DFT results

formula & symmetry & case & method & remark & result \\
\hline
the gas-phase dissociative electron attachment e⁻ + IrMeCl2 → IrCl2⁻ + CH3 & - & - & PBE0-D3(BJ)//ωB97X-D3(BJ) & not checked against measurements & thermochemical threshold energy at 0 K -0.56 eV \\
P42/mnm phase of SnO$_2$ containing 1.1×10²¹ tungsten atoms per cm³ in place of 4.17% of its tin atoms & - & periodic dopants in charge state q = 0, undoped lattice parameters from r2SCAN, w/o SOC & DFT-r2SCAN & the same calculation in HSE06 missed its lab check; dopant states pin the Fermi level, so the carrier count is an estimate & calculated change in the band gap on doping (between the host-like band edges) 0.138 eV \\
aqueous Si-Br hydrolysis on post-halogen-etch Si (SiH(SiH$_3$)$_2$-Br cluster) with H$_3$O⁺ as the acid & - & 3 added explicit waters, c(etchant) = 1 mol/L, along the associative path & ωB97M-V/SMD//B3LYP-D4 & this method missed its lab check; probably too high, as the hydronium must stay beside the bond & electronic energy of the reactant complex relative to the separated reactants -24.8 kJ/mol; electronic energy of the intermediate relative to the separated reactants (adduct) -21.7 kJ/mol; electronic energy of the second transition state relative to the separated reactants (Si-Br breaks and H transfer) -9.1 kJ/mol; electronic energy of the product complex relative to the separated reactants -16.1 kJ/mol \\
NH$_3$ on F-terminated monoclinic HfO$_2$($\bar{1}$11), 18.3 F per nm² & - & molecular adsorption, coverage 0.76 nm⁻² & r2SCAN+rVV10 & the surface is metastable, as it has a lower form; a bond of the surface opens & deformation energy of the surface 0.62 eV; deformation energy of the adsorbate 0.01 eV; interaction energy of the deformed adsorbate and surface -2.05 eV; nonlocal dispersion term of the adsorption energy -0.18 eV; zero-point energy change on adsorption 0.15 eV; highest harmonic wavenumber of the adsorbate 3530 cm-1 \\
GaN (gallium(III) nitride) & - & Sc–H complex ($\mathrm{Sc_{Ga}}$–$\mathrm{H_{i}}$), Cs geometry, charge q = +1 & PBEsol at r2SCAN's lattice & - & bond length H-N (at the defect) 1.041 Å; distance H···N (to the nearest acceptor that the defect's H faces) 2.208 Å \\
N-doped 3C-SiC (F-43m) with 6.25% of the C sites substituted (3.0×10²¹ cm⁻³) & - & periodic dopants in charge state q = 0, undoped lattice parameters from r2SCAN, w/o SOC & LAK on r2SCAN geometries & not checked against measurements & Fermi level above the conduction band edge (undoped host with as many electrons in rigid bands) 0.940 eV; density of states at the Fermi level (undoped host with as many electrons in rigid bands) 5.6e+21 per eV per cm³ \\
isolated neutral Ca–Mo diatomic system & - & lowest state found, referenced to the free atoms & scalar-relativistic MP2 & not checked against measurements & interaction energy (0.8 Å apart) 311.6 eV; interaction energy (0.9 Å apart) 189.4 eV; interaction energy (1 Å apart) 120.2 eV; interaction energy (1.1 Å apart) 77.08 eV; interaction energy (1.2 Å apart) 50.31 eV; interaction energy (1.3 Å apart) 32.45 eV \\
wurtzite AlN with Cr on 33.3% of the cation sites & - & stress-free, one quasi-random Al32Cr16N48 cell & DFT-HSE06 & this method missed its lab check & calculated band gap (counting any defect levels) 1.1 eV \\
gas-phase dissociative ionization e⁻ + YCl3(NHMe2) → YCl3 + HNMe2⁺ + 2 e⁻ & - & - & ωB97M-V//ωB97X-D3(BJ) & not checked against measurements & thermochemical threshold energy at 0 K 9.88 eV \\
single Ir atom on unsupported 1H-phase WS$_2$ monolayer with a pore left by removing one W and its full shell of six S & - & - & HSE06+rVV10 on r2SCAN+rVV10 geometries & the same calculation in r2SCAN+rVV10 missed its lab check; the empty opening is metastable & binding energy (at its deepest site, against the free atom, positive if bound) 8.60 eV; energy relative to an adatom on the pristine sheet (at its deepest site) -5.92 eV \\
gaseous AlH(OH)2 & - & name: hydridodihydroxoaluminium & ωB97M-V//ωB97X-D3(BJ) & not checked against measurements & vertical ionization energy 11.70 eV \\
gas-phase ion-pair formation e⁻ + ZnMe(iPr) → ZnMe⁻ + iPr⁺ + e⁻ & - & - & B2GP-PLYP-D3(BJ)//ωB97X-D3(BJ) & not checked against measurements & thermochemical threshold energy at 0 K 9.18 eV \\
aqueous equilibrium [VOF(OH)2] + HF + H2O ⇌ [VOF2(OH)(H2O)2] & - & - & ωB97M-V/SMD//B3LYP-D4 with 12 explicit outer waters & not checked against measurements, and ωB97M-V/SMD's mean absolute error on binding constants is 1.8 log units; a species often fell apart among outer waters; a species may have a lower form & log10 of the equilibrium constant at 25 °C 1.9; standard Gibbs energy of reaction at 25 °C -10.7 kJ/mol \\
decomposition of adsorbed CH$_3$CCH$_2$ to adsorbed CH$_3$ and adsorbed CH$_2$C on N/Ti-terminated TiN(100) & - & - & r2SCAN+rVV10//rev-vdW-DF2 & the same calculation in rev-vdW-DF2 missed its lab check & activation barrier from the adsorbed reactant 1.46 eV \\
the Σ25 (430)[001] symmetric tilt grain boundary in rock-salt MgO & - & - & DFT-r2SCAN & may depend on the cell's size & radius of the largest interstitial hole, to the nearest nucleus 2.04 Å \\
amorphous oxide with a metal composition of In:Ga:Zn = 1:3:2 & - & Zn atom (neighbours O at 1.92, 1.94 and 2.21 Å; H at 1.65 Å; nearest metal Zn at 2.93 Å; 1.65 Å from the defect) at an O vacancy holding one H (charge 0; as H on metal; the missing O was bonded to 1 In, 1 Ga and 1 Zn; nearest metals Zn at 1.9 Å, In at 2.2 Å, Ga at 2.9 Å, Zn at 3.3 Å and Zn at 3.7 Å) & HSE06 on r2SCAN geometries & a learned potential made the glass; this form is never the stable one in HSE06 & net s spin on the atom (in its PAW sphere) 0.015 electrons; net p spin on the atom (in its PAW sphere) 0.015 electrons; net d spin on the atom (in its PAW sphere) 0.003 electrons \\
MoH$_4$⁻ formation by electron attachment to gas-phase MoH$_5$ with loss of a neutral hydrogen atom & - & - & B2GP-PLYP-D3(BJ)//ωB97X-D3(BJ) & not checked against measurements & thermochemical threshold energy at 0 K 0.90 eV \\
silicon (100) surface in the 2×1 reconstruction with one fluorine atom bonded to each dimer atom & - & Al atom (in C2H6Al; bonded to 2 C, and to 2 F of the surface) of reacted AlMe3 (split into C2H6AlF (with F from the slab, on F) and CH3 (on Si)), surface coverage 0.85 nm⁻² & r2SCAN ΔSCF on r2SCAN+rVV10 geometries & not checked against measurements; other products may be lower & core-level Al 2p3/2 binding-energy shift (relative to Al bonded to 3 C in gaseous AlMe3) 0.36 eV; initial-state part of the Al 2p3/2 shift (relative to Al bonded to 3 C in gaseous AlMe3) 1.60 eV; final-state (screening) part of the Al 2p3/2 shift (relative to Al bonded to 3 C in gaseous AlMe3) -1.24 eV \\
isolated neutral Sb–Ir diatomic system & - & energetically lowest electronic state obtained & scalar-relativistic r2SCAN & - & highest occupied orbital energy (0.9 Å apart) -5.28 eV; highest occupied orbital energy (1 Å apart) -5.62 eV; highest occupied orbital energy (1.1 Å apart) -5.32 eV; highest occupied orbital energy (1.2 Å apart) -4.91 eV; highest occupied orbital energy (1.3 Å apart) -4.35 eV; highest occupied orbital energy (1.4 Å apart) -4.18 eV \\
gaseous WO2I2 & - & name: diiododioxotungsten & binary-encounter-Bethe (BEB) theory on Hartree-Fock orbitals with an ωB97M-V threshold & not checked against measurements; Hartree-Fock's electronic state may differ from DFT's & total electron-impact ionization cross section at 100 eV 14.5 Å²; total electron-impact ionization cross section at 200 eV 11.4 Å²; total electron-impact ionization cross section at 500 eV 6.66 Å²; total electron-impact ionization cross section at 1000 eV 4.04 Å² \\
the aqueous cleavage of the Sn-O bond of Sn(OH)3-OSn(OH)3 (a cluster model of SnO2) by water & - & no further explicit waters, etchant at 1 mol/L, hydrolysis & LC-ωPBE-D3(BJ)/SMD//B3LYP-D4 & this method missed its lab check; includes the metal's uptake of water; the metal may hold too few waters; forms with a further bridge, which can be much lower, were left out & Gibbs energy of the reactant complex relative to the separated reactants (25 °C) -10.9 kJ/mol; Gibbs energy of the transition state relative to the separated reactants (Sn-O breaks, 25 °C) 26.4 kJ/mol; Gibbs energy of the product complex relative to the separated reactants (25 °C) 20.2 kJ/mol \\
Mo(CO)₆ adsorbed on non-crystalline SiO₂ after drying, with strained, exposed Si atoms and 1.4 free OH per square nanometre & - & associative (non-dissociative) adsorption at 0.69 nm⁻² & r2SCAN+rVV10 & one small patch, and a learned potential made the glass; the surface is metastable, as it has a lower form & shortest nonbonded distance from adsorbate O to surface Si 3.14 Å \\
LiTaO$_3$ (lithium tantalate) & R3c & LiNbO$_3$-type, (11$\bar{2}$0)[1$\bar{1}$00] shear, other stress components relaxed & DFT-r2SCAN & past the first instability in r2SCAN & strain normal to the plane (at 17.5% shear strain) 2.5 %; strain normal to the plane (at 18.4% shear strain) 2.8 %; strain normal to the plane (at 19.2% shear strain) 3.1 %; strain normal to the plane (at 21% shear strain) 4.3 % \\
4H-silicon carbide & - & Pt-on-C substitution (PtC), at the 2a Wyckoff position with 4 Si nearest neighbours, average distance 1.89 Å & r2SCAN with HSE06 band edges & - & highest stable charge 2 e; lowest stable charge 0.00 e \\